DFT results

PBEsol ΔSCF on r2SCAN+rVV10 geometries predicts that a C atom (in C2H6InO3; bonded to 2 H, O and In) of the adsorbed product of the step O-InMe2* + O3 → O-InMe(CH2-OOOH)* (earlier: InMe3 binds at O-H and loses Me as CH4) on OH-terminated bixbyite In2O3(111) with a bridging OH density of 3.4 nm⁻² (θ = 0.56 nm⁻²) (remark: not checked against measurements; the product may have lower forms) has a C 1s core-level shift (CLS) referenced to C with 3 H and one In as bonded neighbors in the free TMIn molecule of 0.42 eV.

r2SCAN ΔSCF on r2SCAN+rVV10 geometries gives an F atom (bonded to Ga of the surface; F-surface Ga 1.77 Å) of reacted NF3 (split into FN (on As and Ga) and 2 × F (on Ga)) on bare GaAs(110) (coverage 0.74 per nm²) (remark: its lab check passed, but had no case like this; other products may be lower) a F 1s core ionization energy (relative to the vacuum level of the surface with no adsorbate, calibrated using one experimental peak) of 688.04 eV.

r2SCAN on r2SCAN+rVV10 geometries gives an O atom (bonded to C) of intact adsorbed CO2 on pristine Si0.5Ge0.5(100) with buckled dimers in a p(2×2) arrangement (θ = 0.82 nm⁻²) (remark: one random arrangement of the alloy; less sure, as electrons probably drifted into a level that the hole pulls down) a Bader charge of O with the core hole (hole charge included) of -0.67 e and an adsorbate Bader electron gain in the core-hole state (overstates charge transfer) of 0.52.

LAK on r2SCAN geometries gives an O atom (bonded to 3 In and 1 Zn; 2.82 Å from the defect) at an O vacancy with one H 4.1 Å away (charge +1; as H on metal; the missing O was bonded to 4 In; the metals nearest to the vacant site are In at 2.2 Å, In at 2.3 Å, In at 2.5 Å, In at 2.7 Å and Zn at 2.9 Å) in amorphous In-Zn oxide (In:Zn = 5:1) (remark: such values missed their lab check; a learned potential made the glass; the sign means little, as η is near 1) a ¹⁷O quadrupole coupling C_Q (eQV_zz/h) of -1.80 MHz.